Simulation summary

Crystal  Symmetry  System  Method  Remark  Result
3C-SiC  F-43m  interstitial H, 3C polytype, charge 0, spin 1/2, about Cs symmetry, nucleus: C with 1 H at 1.08 Å and 3 Si at 1.87 Å, 2.74 Å from the atom with the most spin  r²SCAN on HSE06 geometries  this charge is never the stable one; the cell is far too small for this state  spin density integrated over the atom's Voronoi cell 0.015 electrons
monoclinic HfO2(001) with a bridging hydroxyl coverage of 7.6 OH/nm²  -  reaction O-H* + O-MoO2Cl* → (O)2MoO2* + HCl (later ligand exchange; following O-H* + MoO2Cl2 → O-MoO2Cl* + HCl; the grafted Mo is bonded to two O and one OH of the surface), 1.06 nm² surface cell  r²SCAN+rVV10  the saddle covers only part of the step  TS distance between the H and Cl atoms that become bonded 2.77 angstrom; d(O–H) at the TS (bond cleaved) 0.97 angstrom; d(Mo–Cl) at the TS (bond cleaved) 3.21 angstrom; lower bound on the imaginary mode frequency at the first-order saddle point 105 cm-1
reaction Mo(N(CH3)2)2* → Mo(CH3NCH2)(N(CH3)2)* + H* on Mo(321)  -  -  harmonic transition-state theory on rev-vdW-DF2  this method missed its lab check on barriers  log10 of the forward rate coefficient in s⁻¹ at 200 °C 8.0; log10 of the forward rate coefficient in s⁻¹ at 300 °C 8.8; log10 of the forward rate coefficient in s⁻¹ at 400 °C 9.4; log10(k_rev/s⁻¹) at 300 °C, per site at unit coverages 0.5
clean W(110)  -  reaction CH3S* → CH3* + S* at a full inhibitor layer of methanethiol (bound by MeSH → CH3S* + ½ H2; 8.1 per nm²), 1.48 nm² supercell  transition-state theory on optB88-vdW//r²SCAN+rVV10  r2SCAN+rVV10 missed its lab check on layers' densities and losses; a higher saddle may lie on the way; other bonds change too  Arrhenius Ea,fwd at 250 °C 0.88 eV; log10 of the forward rate constant in s⁻¹ at 250 °C 4.6; log₁₀ of the forward reaction rate per surface site (s⁻¹) at 250 °C, back reaction ignored 4.6
the reaction Al(N(CH3)2)2(Me-amd)* → Al(N(CH3)2)2* + Me-amd* on Al/Sc-terminated Al3Sc(111)  -  Me-amd: N,N'-dimethylacetamidinate  harmonic transition-state theory on RPBE//rev-vdW-DF2  -  log10 of the forward rate coefficient in s⁻¹ at 200 °C 6.3; log10 of the forward rate coefficient in s⁻¹ at 300 °C 7.3; log10 of the forward rate coefficient in s⁻¹ at 400 °C 8.0; log10(k_rev/s⁻¹) at 300 °C, per site at unit coverages 6.7; log10 of the reactive sticking coefficient at 300 °C -15.1
HfBr4 on the mono-H-terminated diamond(100)-(2×1) surface, one H per dimer atom  -  adsorbed as the whole molecule, 0.99 per square nanometre  RPBE-D3//r²SCAN+rVV10  not checked against measurements  ΔE_ads (negative means binding) -0.45 eV
α-quartz silicon(IV) oxide  -  C(O) defect, net spin moment: 1 μB for charge -1, 0 μB for charge -2  hybrid DFT (HSE06)  -  total mass-weighted distortion ΔQ (-1/-2) 8.50 amu^½ Å; largest atom displacement on changing charge state, -1/-2 1.31 angstrom
a-In-Ga-Zn-O (In:Ga:Zn = 3:1:2) containing an H_i defect  -  168-atom supercell, sample 2  DD-PBE0  a learned potential made the glass; not checked against measurements  charge transition level ε(+1/-1) below the CBM using the lowest-energy site of each charge state (-1 state restricted to the hydride) -0.69 eV; Ec − E(+1/-1), lowest-energy site for each charge state -0.52 eV